DFT results

When the (101) face of tetragonal intermetallic CoAuSn4 (P4/mmm, no. 123) (14.8 Å thick film) is calculated with BEEF-vdW (remark: doubtful: it includes the strain energy of another functional's geometry), the surface energy σ is 0.40 J/m^2.
We ran LDA on the (010) face of monoclinic AuAsTe (Cm, no. 8) (6.0 Å thick film) (remark: doubtful: it includes the strain energy of another functional's geometry) and found that its surface energy σ is 0.57 J/m^2.